At the vdW-DF-cx level, lanthanum on the hafnium site (8-fold site) in orthorhombic ordered Hf0.75Ti0.25O2 (Fmm2, orthorhombic) (1 of 6 replaced) (remark: doubtful) shows a total spin magnetic moment of the cell of 0.991 Bohr magnetons.